Computed values

The reaction O-H* + Hf(NMe2)4 → O-Hf(NMe2)3* + HNMe2 (Hf(NMe2)4 = tetrakis(dimethylamido)hafnium) on aminated monoclinic HfO2(001), with 3.8 bridging NH2 and 3.8 bridging OH per nm² (1.06 nm² cell) was studied in rev-vdW-DF2//r2SCAN+rVV10 (remark: not checked against measurements; the slab has a lower form), where its energy change of reaction from isolated reactants to adsorbed products equals -1.02 eV, its reaction energy including product desorption, relative to the separated reactants equals -0.94 eV, its ΔEr for non-interacting reactants going to non-interacting products, with the surface annealed equals -1.53 eV and its energy cost of desorbing the volatile by-product equals 0.08 eV.